rev-vdW-DF2//r2SCAN+rVV10 predicts that the reaction H(g) + H* → H2(g) (abstraction by a radical) at a surface Si atom on 3C-SiC(001)-2×1:H (1.52 nm² cell) (remark: not checked against measurements) has a reaction energy (from the separated reactants to the separated products) of -1.06 eV, a reaction energy (from the separated reactants to the adsorbed products, before desorption) of -1.10 eV and a desorption energy of the gaseous product of 0.04 eV. r2SCAN gives Si on Y's site next to Si on Y's site in cubic Y2O3 (space group Ia-3) (charge +2, C1 symmetry, local vibrational mode: the 4th highest of 8) a share of the mode's kinetic energy (on one of the defect's two Si) of 0.40, a share of the mode's kinetic energy (on an O 1.69 Å from the defect's Si, the highest in share of 3 such) of 0.20, a share of the mode's kinetic energy (on an O 1.69 Å from the defect's Si, the 2nd highest in share of 3 such) of 0.11, a share of the mode's kinetic energy (on an O 1.69 Å from the defect's Si, the 3rd highest in share of 3 such) of 0.10, a share of the mode's kinetic energy (on an O 1.68 Å from the defect's Si) of 0.05 and a share of the mode's kinetic energy (on the other of the defect's two Si) of 0.04. r2SCAN+rVV10 predicts that a surface Hf atom (bonded to 3 O and 4 F, and to N of the adsorbate; 2.7 Å below the adsorbate-free surface's top heavy atom) beside intact adsorbed N2 on amorphous HfO2 surface with F at an areal density of 6.7 atoms/nm² (coverage 0.84 per nm²) (remark: one small patch, and a learned potential made the glass; the surface is metastable, as it has a lower form) has a shortest bond length Hf-O of 1.96 Å, a longest bond length Hf-O of 2.03 Å, a shortest bond length Hf-F of 2.19 Å, a longest bond length Hf-F of 2.64 Å and a bond length Hf-N (to the adsorbate) of 2.53 Å. r2SCAN+rVV10//rev-vdW-DF2 gives cyclo[CCCHCHCH]* → CCHCHCHC* on Rh(100) (remark: the same calculation in rev-vdW-DF2 missed its lab check) an activation barrier from the adsorbed reactant of 0.99 eV. PBEsol on HSE06 geometries gives the Sc_Al defect in corundum (alumina) (charge +1, spin 1/2, about C1 symmetry, nucleus: Sc with 6 O at 1.98 to 2.12 Å, part of the defect, 4.29 Å from the atom with the most spin) (remark: not checked against measurements) a quadrupole coupling eQVzz/h of ⁴⁵Sc of -18.2 MHz. r2SCAN gives an O atom (bonded to 2 Ga and 1 Zn; 2.82 Å from the defect) at interstitial H (charge -1; as a hydroxyl; nearest metals Zn at 2.4 Å, Zn at 2.5 Å, Ga at 2.6 Å, Ga at 2.8 Å and Zn at 3.0 Å) in amorphous Ga-Zn-O with Ga:Zn = 1:1 (remark: not checked against measurements; a learned potential made the glass; metals trap two of the electrons; includes a lasting rearrangement of the glass; without the cell's charged background, about 0.2 eV higher per unit of positive charge; with the core hole its sign may differ) an initial-state O 1s binding-energy shift (relative to its element's mean in the defect-free film) of -0.35 eV and an initial-state O 1s binding-energy shift (relative to the same atom without the defect) of -0.36 eV. HSE06 on r2SCAN+rVV10 geometries predicts that polar orthorhombic (Pca21) Hf0.5Zr0.5O2 with Sc on 12.5% of the cation sites and Mo on 6.25% of the cation sites (stress-free, one quasi-random Hf13Zr13Sc4Mo2O64 cell, uniform polarization reversal with the polar and spacer layers swapping roles) (remark: not checked against measurements; may be too low, as this method's own top may lie elsewhere; another path to the same state is lower) has a switching barrier of 15.5 meV per formula unit. r2SCAN on HSE06 geometries predicts that a defect pair of vanadium in an interstitial position and gold at a substitutional site in silicon (Si) (charge 0, spin 1, about C3v symmetry, nucleus: Si with 3 Si at 2.32 to 2.33 Å and 1 Au at 2.34 Å, 4.92 Å from the atom with the most spin) has a net spin on the atom (in its Voronoi cell) of -0.104 electrons. harmonic transition-state theory on RPBE//rev-vdW-DF2 gives the dissociation of adsorbed Ti(CH3)Cl3 into adsorbed Ti(CH2)Cl3 and H on the Cl-covered, Al-terminated Al3Ti(110) surface (10.0 Cl nm⁻²) (1.4 nm² cell) (remark: the surface itself rearranges; an adsorbed state may be short-lived; the layer has a lower arrangement that the search missed; the layer rearranges into a higher form than its reference, and a lower one may exist; may include a further rebuilding of the surface; a lower path may have been missed; may be too fast, as any rise to the separated fragments isn't counted; the reactant is unbound in this method, so this means little) a log10 of the forward rate constant in s⁻¹ (200 °C) of -18.9, a log10 of the forward rate constant in s⁻¹ (300 °C) of -13.6 and a log10 of the forward rate constant in s⁻¹ (400 °C) of -9.9. harmonic transition-state theory on rev-vdW-DF2 gives the AlH(CH3)2* → AlH(CH3)* + CH3* step on Al-terminated Al3Ta(110) already holding 8.6 CH3O* per nm² (1.4 nm² cell) (remark: this method missed its lab check on clean surfaces' barriers; the surface itself rearranges; the layer rearranges into a lower form than its reference; an adsorbed state may be short-lived; the layer rearranges into a higher form than its reference, and a lower one may exist; the layer has a lower arrangement that the search missed; only an estimate, as no saddle converged) a log10 of the backward rate constant in s⁻¹ (300 °C, per site at unit coverages) of 2.8. harmonic transition-state theory on rev-vdW-DF2 gives the reaction Mo(CH2CHCH2)Cp(CO)2* → Mo(CH2CHCH2)Cp(CO)* + CO* on Mo(321) (remark: this method missed its lab check on barriers; an adsorbate's ring lies on the surface, and has nearly left its metal) a log10 of the forward rate constant in s⁻¹ (200 °C) of 8.3, a log10 of the forward rate constant in s⁻¹ (300 °C) of 9.2, a log10 of the forward rate constant in s⁻¹ (400 °C) of 9.9 and a log10 of the backward rate constant in s⁻¹ (300 °C, per site at unit coverages) of 1.5. B2GP-PLYP-D3(BJ)//ωB97X-D3(BJ) predicts that gaseous Pd(NH2)(acac) (name: (acetylacetonato)(amido)palladium) (remark: not checked against measurements; spin-contaminated) has a vertical ionization energy of 8.43 eV and an anion vertical detachment energy of 2.46 eV. HISS gives a regular Si-O bond near the interface of an orthorhombic HfO2(100) film on amorphous SiO2 (0.6 Å into the amorphous SiO2 from interface 1, total charge 0, reaction: among the atoms of Si-O + H2O, a step that breaks Hf-O, Hf-O and O-H and forms Hf-O and O-H) (remark: one path at one site in one model; a more direct path may be much lower; not checked against measurements) an energy of the transition state relative to the neutral site alone and H2O in the gas of 1.00 eV. r2SCAN+rVV10 gives the band of the bend of CH bonded to two C and Ru (mixed with the C-C stretch of CH bonded to two C and Ru; C-C stretch of CH2 bonded to two C; the highest in wavenumber of 6 such; one mode per cell) at the reacting site after the step Ru(EtCp)2 → C14H17Ru* + H* (Ru(EtCp)2 dissociates at a C-H bond of an ethyl's CH3) on Ir(111) with fcc-site O at one-quarter-monolayer coverage in a (2×2) arrangement (1.0 nm² cell) (remark: the product may have lower forms) a share of the named motion in the band of 41 %. r2SCAN gives SnAu (space group P6_3/mmc, No. 194) (NiAs-type structure, in tension along [0001], other stresses relaxed) a strain energy (at 1% tensile strain) of 0.7 meV/atom, a strain energy (at 2.5% tensile strain) of 4.4 meV/atom, a strain energy (at 5% tensile strain) of 15.2 meV/atom, a strain energy (at 6.2% tensile strain) of 21.9 meV/atom, a strain energy (at 6.6% tensile strain) of 24.1 meV/atom and a strain energy (at 7.5% tensile strain) of 28.7 meV/atom. HSE06 (partly with r2SCAN force constants) + T-matrix and Boltzmann transport predicts that the Ni_i defect in zinc oxide (ZnO) (charge +2, 2 unpaired electrons, no free-carrier scattering, 1e20 defects/cm³, averaged over directions) (remark: the same calculation in r2SCAN missed its lab check on dopants that give free carriers; the defect's scattering is probably a little low; leaves out scattering by the defect's spin or reorientation) has a lattice thermal conductivity at 300 K (free paths limited by boundaries to 20 nm) of 8.15 W/(m K), a lattice thermal conductivity at 300 K (free paths limited by boundaries to 100 nm) of 14.0 W/(m K) and a lattice thermal conductivity at 300 K (free paths limited by boundaries to 1000 nm) of 22.8 W/(m K). r2SCAN gives the (001) face of dinickel silicide (Ni2Si) (space group Pnma, No. 62) (Co2Si-type structure, axes b < a < c, 21.0 Å slab, relaxed in the 1×1 cell, cut between atomic planes 0.63 Å apart, with Ni outermost on both sides, for the Ni atom 0.86 Å below the outermost atom) an outward displacement from the bulk site of 0.00 Å, a lateral displacement from the bulk site of 0.05 Å, a Bader charge of -0.23 e and a shortest Ni-Si distance of 2.304 Å. G0W0@ωB97X-D3(BJ)//ωB97X-D3(BJ) gives gaseous TaCl4(acac) (name: (acetylacetonato)tetrachlorotantalum) (remark: not checked against measurements) a binding energy of occupied level 19 (counted from the highest, with levels of like energy grouped) of 15.8 eV, a binding energy of occupied level 20 (counted from the highest, with levels of like energy grouped) of 16.3 eV, a binding energy of occupied level 21 (counted from the highest, with levels of like energy grouped) of 17.4 eV, a binding energy of occupied level 22 (counted from the highest, with levels of like energy grouped) of 18.0 eV, a binding energy of occupied level 23 (counted from the highest, with levels of like energy grouped) of 19.2 eV and a binding energy of occupied level 24 (counted from the highest, with levels of like energy grouped) of 20.5 eV. r2SCAN+rVV10//rev-vdW-DF2 predicts that dissociation of adsorbed OH into adsorbed H and O on Si-terminated Mo3Si(110) precovered with 11.8 O per nm² (1.35 nm² cell) (remark: the same calculation in rev-vdW-DF2 missed its lab check on clean surfaces' barriers; the surface itself rearranges; the layer has a lower arrangement that the search missed; the layer rearranges into a higher form than its reference, and a lower one may exist) has an activation barrier from the adsorbed reactant of 1.34 eV. LDA gives perovskite BaTiO3 with 1 Ca for Ba and 1 Hf for Ti in 8 formula units (one quasi-random cell, stress-free, space group R3m, pseudocubic axes a ≤ b ≤ c, single domain at 0 K and fixed strain) (remark: the same calculation in r2SCAN+rVV10 missed its lab check; the cell is polar, so this may be a frozen ferroelectric's response) a mean static permittivity of 76.2, a static permittivity along a of 76.2, a static permittivity along b of 76.2 and a static permittivity along c of 76.2. DD-PBE0 on HSE06 geometries gives a nearest-neighbor V_C–Be_C pair in diamond (carbon) (charge +1, spin 1/2, about Cs symmetry, nucleus: C with 4 C at 1.54 to 1.56 Å, 2.43 Å from the atom with the most spin, mean of 2 alike) (remark: may not be the lowest state of this charge) an isotropic ¹³C hyperfine coupling a of 13.3 MHz, an axial ¹³C hyperfine coupling b (A∥ = a + 2b) of 2.75 MHz and a net spin on the atom (in its Voronoi cell) of 0.020 electrons. r2SCAN+rVV10 gives an N atom (in C5H16NSi, which has no bond to the surface; bonded to H, 2 C and Si; donating an H bond to O) of reacted SiMe3(NMe2) (turned into C5H16NSi (with H from the slab, with no bond to the surface)) on α-quartz SiO2(10-10) bearing 7.6 vicinal Si-OH per nm² (coverage 0.76 per nm²) (remark: other products may be lower) a bond length N-H of 1.13 Å, a bond length N-C of 1.48 Å, a bond length N-Si of 1.83 Å, a hydrogen-bond length from H to its acceptor (donated to O) of 1.39 Å and a height above the adsorbate-free surface's top heavy atom of 2.0 Å. r2SCAN-D4/SMD//B3LYP-D4 predicts that the aqueous cleavage of the Si-O bond of Si-OH at a corner of the cage Si4O6, whose other corners bear H (a cluster model of SiO2) by HF (3 further explicit waters, etchant at 1 mol/L, associative path) (remark: this method missed its lab check; the change with temperature is unreliable) has a log10 of the Eyring rate per bond in s⁻¹ (80 °C, 1 mol/L of etchant) of 5.5. r2SCAN with a full core hole predicts that an O atom (neighbours In at 2.02 Å (which has 4 O), In at 2.10 Å (5 O), In at 2.12 Å (6 O); 3.16 Å from the defect) at an O vacancy (charge +2; the missing O was bonded to 2 In and 1 Ga; nearest metals Ga at 2.1 Å, In at 2.5 Å, In at 2.7 Å, In at 3.1 Å and In at 3.2 Å) in amorphous In-Ga-O with In:Ga = 3:1 (1 eV broadening, energy scale calibrated to ZnO's measured peak) (remark: not checked against measurements; a learned potential made the glass) has a peak cross-section of the O K-edge absorption (1st of 4 peaks) of 0.79 Mb, a peak cross-section of the O K-edge absorption (2nd of 4 peaks) of 0.75 Mb, a peak cross-section of the O K-edge absorption (3rd of 4 peaks) of 0.80 Mb and a peak cross-section of the O K-edge absorption (4th of 4 peaks) of 0.40 Mb.